Computed values

Cu2SnS3 [Cm], -1% uniaxial strain along [100] by SevenNet-l3i5 (machine-learned potential) -> strain energy 0.337 meV/atom, uniaxial stress σ (positive in tension) -0.521 GPa
wurtzite ZnSe [#186], +0.5% uniaxial strain along [0001] by PBE -> strain energy 0.096 meV/atom, uniaxial stress σ (positive in tension) 0.477 GPa
Al3B2P2As3 [R3m], -1% biaxial strain in the (11-20) plane by MACE-MPA-0 (machine-learned potential) -> strain energy 1.822 meV/atom, average in-plane stress (σ_xx + σ_yy)/2 (tensile > 0) -1.561 GPa
pyrochlore Bi2Sn2O7, +3% biaxial strain in the (001) plane by PBEsol (remark: doubtful) -> strain energy 20.42 meV/atom